Formula  System  Functional  Bader net atomic charge of the reacting Ru at the saddle point [e]  Bader net atomic charge of the reacting O at the saddle point [e]  Bader net atomic charge of the reacting Hf at the saddle point [e]  Bader net atomic charge of the reacting Cl at the saddle point [e]
clean (0001) surface of ruthenium  reaction [C2H3O2]* + HfCpCl3 → Cl* + [C2H3O2]Hf(C5H5)Cl2* (HfCpCl3 = trichloro(cyclopentadienyl)hafnium) at a full inhibitor layer of acetic acid (bound by AcOH → C2H3O2* + ½ H2; 7.6 per nm²), less one molecule per cell,, 1.57 nm² cell  r2SCAN+rVV10  0.12  -1.28  2.41  -0.64